Simulation summary

Calculations on CeHf3O8 [P1] with DFT-r2SCAN yield a modulus of rigidity (G) of 96.6 GPa, a modulus of elasticity in tension of 251 GPa, a transverse contraction ratio of 0.30, a ρ of 9.43 g cm⁻³, a bulk modulus −V(∂P/∂V) of 209 GPa and a universal elastic anisotropy index of 0.32.
With r2SCAN+rVV10, we obtain for CrIrTe4 [C2/m] a modulus of rigidity (G) of 18.0 GPa, a modulus of elasticity in tension of 48.1 GPa, a transverse contraction ratio of 0.34, a ρ of 8.29 g cm⁻³, a bulk modulus −V(∂P/∂V) of 45.5 GPa and a universal elastic anisotropy index of 1.9.
Calculations on Na3OsH7 [P42/mnm] with DFT-r2SCAN yield a modulus of rigidity (G) of 19.3 GPa, a modulus of elasticity in tension of 48.0 GPa, a transverse contraction ratio of 0.25, a ρ of 3.73 g cm⁻³, a bulk modulus −V(∂P/∂V) of 31.6 GPa and a universal elastic anisotropy index of 0.26.
Calculations on F3 Y1 [P-3c1, No. 165] with DFT-r2SCAN yield a modulus of rigidity (G) of 58.7 GPa, a modulus of elasticity in tension of 154 GPa, a transverse contraction ratio of 0.31, a ρ of 5.28 g cm⁻³, a bulk modulus −V(∂P/∂V) of 137 GPa and a universal elastic anisotropy index of 0.21. When F3 Y1 (Pnma) is measured, the density is 5.07 g/cm³.